First-principles data

DFT (r2SCAN) predicts that MgPtGe2 (Cmcm) has a states at the Fermi level of 0.26 per eV per atom. DFT (r2SCAN) gives tetragonal As2 Ba1 Ni1 Ru1 (I-4m2) a states at the Fermi level of 0.71 per eV per atom. r2SCAN+U gives Sr6Ca2Co3Fe5O24 (P2) a states at the Fermi level of 0.094 per eV per atom. DFT (r2SCAN) predicts that TiW2Ru5B2 (P4/mbm) has a states at the Fermi level of 0.34 per eV per atom. DFT (r2SCAN) gives hexagonal Ni3 Y2 Zn1 (P6_3/mmc) a states at the Fermi level of 0.55 per eV per atom. DFT (r2SCAN) gives orthorhombic Nb1 Pt1 Rh1 Ta1 (Pmmm) a states at the Fermi level of 0.65 per eV per atom. DFT (r2SCAN) predicts that rhombohedral Au1 S6 Ti3 (R-3) has a states at the Fermi level of 0.35 per eV per atom. DFT (r2SCAN) gives Zr5Si2Sb2 (Cmce) a states at the Fermi level of 0.48 per eV per atom. DFT (r2SCAN) gives monoclinic Ga2 Ge1 Sr2 (C2/m) a states at the Fermi level of 0.25 per eV per atom. r2SCAN+rVV10 gives orthorhombic S3 Sn1 Ta1 (Pnma) a states at the Fermi level of 0.38 per eV per atom. DFT (r2SCAN) gives cubic Ca19 In8 N7 (Fm-3m) a states at the Fermi level of 0.16 per eV per atom. DFT (r2SCAN) predicts that rhombohedral Mn9 Nb2 Zr1 (R-3m) has a states at the Fermi level of 0.61 per eV per atom.